Calculated properties

## β-Si₃N₄ (P6₃/m), defect pair of Si on the N site and Al on the Si site, charge +2, C1 symmetry, local vibrational mode: the 3rd highest of 3, mostly of atoms other than the defect's Al, in a phonon gap
HSE06 at r2SCAN's lattice results
remark: its lab check passed, but had no case like this; may lie within the host's longitudinal optical band
wave number within the harmonic approximation: 780 1/cm

## otherwise H-covered Ge(110), band of the Ge-H stretch of GeH bonded to three Ge (3 modes per cell) at the reacting site after the step H2S(g) → SH* + H* (at two bonded surface atoms (bare Ge and bare Ge)), 1.4 nm² cell
DFT (PBEsol) results
remark: the product may have lower forms
ω_harm (intensity-weighted mean): 1993 1/cm

## otherwise H-covered Si(001)-2×1, with its top layer of Ge, gain peak (mostly the antisymmetric stretch of H bonded to B and Ge) in the infrared difference spectrum (after less before, reacting groups only, field normal to the surface, 20 cm-1 line width) of the step B2H6(g) → BH3* + BH3(g) (at the two atoms of one dimer (bare Ge and bare Ge)), lateral cell size 2.4 nm²
r2SCAN+rVV10 results
remark: the product may have lower forms
wave number (harmonic): 1333 1/cm

## amorphous SiO₂ slab bearing 4.1 OH per square nanometer of surface, band of the rock of CH3 bonded to C (the 2nd highest in wavenumber of 3 such; 3 modes per cell) at the reacting site before the step O-H* + O-Hf(NEtMe)3* → (O)2Hf(NEtMe)2* + HNEtMe (earlier: Hf(NEtMe)4 binds at O-H and loses NEtMe as HNEtMe), lateral cell size 1.5 nm²
rev-vdW-DF2 results
remark: such values missed their lab check in r2SCAN+rVV10; one small patch, and a learned potential made the glass
ω_harm (intensity-weighted mean): 869 1/cm

## bare Cu(111) surface, band of the umbrella of CH3 bonded to C (one mode per cell) at the reacting site after the step EtSH → SEt* + H* (EtSH dissociates at a bond to H), lateral cell size 0.9 nm²
rev-vdW-DF2 results
remark: such values missed their lab check in r2SCAN+rVV10; the product may have lower forms
wave number (harmonic): 1352 1/cm

## hydroxylated (0001) surface of α-Al₂O₃ at a bridging OH coverage of 15.3 nm⁻², band of the bend of OH bonded to two Al (the 2nd highest in wavenumber of 3 such; one mode per cell) at the reacting site before the step O-H* + MoOCl4 → O-MoOCl3* + HCl, lateral cell size 1.4 nm²
rev-vdW-DF2 results
remark: such values missed their lab check in r2SCAN+rVV10; less sure, as it couples to atoms that were held
wave number (harmonic): 790 1/cm

## InGaZnO₄ (indium gallium zinc oxide) (P2/m), defect pair of the H interstitial and Al on the Ga site, Ga and Zn ordered in rows, charge +1, C1 but nearly Cs symmetry, local vibrational mode: the 2nd highest of 4, a bend or wag of H across its bond to O
PBEsol at r2SCAN's lattice results
wave number within the harmonic approximation: 819 1/cm

## gaseous H2O⁺, doublet, cation of: water
ωB97X-D3(BJ) results
harm. freq. (mode 1/3, ascending): 1442 1/cm
harm. freq. (mode 2/3, ascending): 3373 1/cm
harm. freq. (mode 3/3, ascending): 3417 1/cm

## gaseous PbOF2, name: difluorooxolead
ωB97X-D3(BJ) results
harm. freq. (mode 1/6, ascending): 83 1/cm
harm. freq. (mode 2/6, ascending): 135 1/cm
harm. freq. (mode 3/6, ascending): 176 1/cm
harm. freq. (mode 4/6, ascending): 567 1/cm
harm. freq. (mode 5/6, ascending): 596 1/cm
harm. freq. (mode 6/6, ascending): 724 1/cm

## hydroxylated (1̄11) surface of monoclinic HfO₂ with 2.3 terminal OH/nm², 2.3 bridging OH/nm² and 2.3 H₂O/nm², band of the wag of OH2 bonded to Hf (mixed with the rock of OH2 bonded to Hf; bend of OH bonded to two Hf; the lower in wavenumber of 2 such; one mode per cell), lateral cell size 1.3 nm²
DFT (PBEsol) results
remark: such values missed their lab check in r2SCAN+rVV10
wave number (harmonic): 716 1/cm

## AlN(101̄0) with NH₂ and H coadsorbed one per site on all first-layer Al and N atoms respectively, band of the N-H stretch of hydrogen-bonded NH2 bonded to Al (one mode per cell) at the reacting site after the step N-H* + HfCl4 → N-HfCl3* + HCl, lateral cell size 0.9 nm²
DFT (PBEsol) results
remark: the product may have lower forms
wave number (harmonic): 3176 1/cm

## gaseous PH2⁻, singlet, anion of: phosphorus dihydride
ωB97X-D3(BJ) results
harm. freq. (mode 1/3, ascending): 1103 1/cm
harm. freq. (mode 2/3, ascending): 2330 1/cm
harm. freq. (mode 3/3, ascending): 2331 1/cm